With hybrid DFT (HSE06), we obtain for a Bi_Mo center (site 2 of 2) in Mo2Se8TaTi (Pmm2, No. 25) (1 in 8) (remark: doubtful: it includes the strain energy of another functional's geometry) an energy of substitution of 2.83 eV. Calculations on a Zr_Au^{×} center in AuGaZr6 (Pm-3, No. 200) (32-atom cell) with DFT (r2SCAN) yield an electronic DOS in a window of about ±0.4 eV centered on the Fermi energy of 1.015 states/eV per atom. Calculations on an As_S center (site 1 of 5) in S5Sn3Te3Zr (P3m1, No. 156) (1 in 15) with HSE06+D3(BJ) yield an electronic DOS in a window of about ±0.4 eV centered on the Fermi energy of 0.164 states/eV per atom. With SevenNet-l3i5 (machine-learned potential), we obtain for GaS8Ti2V2 (Imm2, No. 44) a cell volume per atom of 18.7 Å3/atom. Calculations on a Hg_In center in chalcopyrite silver indium selenide (1 in 10) with DFT-PBEsol yield a computed energy gap between occupied and unoccupied states of 0.000 eV. Calculations on a (11-20)-oriented surface of Al4CoRhRu2 (R3m, No. 160) (6.2 Å film) with hybrid DFT (HSE06) yield a computed band-gap energy of 0.00 eV. With DFT-PBEsol, we obtain for a Se_Te center (site 3 of 5) in Ge7S2Te5 (Cm, No. 8) (1 in 15) an energy of substitution of -0.25 eV. Calculations on an O_N center in CHf4N4Ti (I4/m, No. 87) (1 in 16) with DFT-PBEsol yield an energy of substitution of -1.28 eV. With HSE03, we obtain for Sc2Se3 (P21/m) a computed smallest direct gap of 1.736 eV. As measured, Sc2Se3 (Fddd) has a band gap of 2.13 eV. Calculations on a (1 0 0)-oriented surface of BaPt2Zn4 (P42/mnm, No. 136) (11.8 Å film) with DFT (LDA) yield a workfunction of 3.60 eV. Calculations on the (001) surface of V2Pd5 (C2/c) (10.5 Å film) with HISS yield a magnetization M of 0.84 μB per atom. With HISS, we obtain for a (0 1 0)-oriented surface of AgK2S4V (Fddd, No. 70) (16.1 Å film) an ionization energy of 5.69 eV. With DFT-PBEsol, we obtain for the (11-20) surface of RuRh2 (P-3m1) (5.3 Å film) (remark: doubtful) an electronic DOS in a window of about ±0.2 eV centered on the Fermi energy of 1.703 states/eV per atom. Calculations on Ti2NiAl3 (P63/mmc) with hybrid DFT (HSE06) yield an electronic DOS in a window of about ±0.4 eV centered on the Fermi energy of 0.321 states/eV per atom, a spin polarization P close to the Fermi level of -17.52 % and a maximum spin magnetic moment on a single atom of 1.189 Bohr magnetons. With hybrid DFT (HSE06), we obtain for a (11-20)-oriented surface of CdMgTe4Zn2 (P3m1, No. 156) (11.0 Å film) a CBM depth below vacuum of 3.26 eV. Calculations on the (11-20) surface of CoPdNi2 (P3m1) (7.7 Å film) with DFT-PBEsol yield a workfunction of 4.69 eV. With PET-OMat-S (machine-learned potential), we obtain for a (0001)-oriented surface of Co4Fe (P-3m1, No. 164) (20.2 Å film) a surface energy γ of 2.09 J m⁻². Calculations on Mo8Ti (I4/mmm, No. 139) with hybrid DFT (HSE06) yield an electronic DOS in a window of about ±0.4 eV centered on the Fermi energy of 0.412 states/eV per atom. With DFT (r2SCAN), we obtain for a (0 1 0)-oriented surface of Mg2Pb2Se3Te (P1, No. 1) (10.4 Å film) (remark: doubtful: the cell's symmetry or starting geometry may have kept it from a lower structure) an ionization energy of 4.99 eV. With DFT-PBEsol, we obtain for PbSSeSn (C2/m, No. 12) a cell volume per atom of 25.8 Å3/atom. With hybrid DFT (HSE06), we obtain for a V_Mn^{×} center in MnO4Ti (Cccm, No. 66) (36-atom cell, from the pure elements) (remark: doubtful: it includes the strain energy of another functional's geometry) a formation energy of 10.87 eV. Calculations on a (0 0 1)-oriented surface of Ag3Sn4 (C2/m, No. 12) (11.1 Å film) with DFT (LDA) yield a workfunction of 4.45 eV. With DFT (r2SCAN), we obtain for Cl substituting for O (next to 2 Cu) in Sr2CuO3 (Immm) (1 in 15) an energy of substitution of 2.42 eV. Calculations on a Ti_Rh^{×} center in Rh3Ti4 (R-3, No. 148) (28-atom cell) with DFT (LDA) yield an electronic DOS in a window of about ±0.4 eV centered on the Fermi energy of 1.056 states/eV per atom.